First-principles data

TiAg3 (Pmmn, #59) / DFT-r2SCAN / ΔH_f 0.09 eV/atom
Os2MnCoSn8 (P422, #89), 1:1 superlattice / DFT-r2SCAN (remark: doubtful: it includes the strain energy of another functional's geometry) / ΔH_f 0.08 eV/atom
Cu2AlInBr8 (C2, #5), 2:2 superlattice / PET-OMAD-S (machine-learned potential) / ΔH_f -0.84 eV/atom
Pb2SeS (P-3m1, #164), 3:3 superlattice / SevenNet-0 (machine-learned potential) / ΔH_f -0.56 eV/atom